{"formula": "GaAgSSe(010) surface", "sg": "Cc", "case": "8.2 Å film", "xc": "r2SCAN+rVV10", "conduction band minimum below the vacuum level [eV]": 4.09}
{"formula": "In4P2AsSb(010) surface", "sg": "Cm", "case": "8.7 Å film", "xc": "r2SCAN", "conduction band minimum below the vacuum level [eV]": 3.96}